compound  symmetry  functional  calculated bandgap energy [eV]
ScInGa2O6  R3  r²SCAN  3.4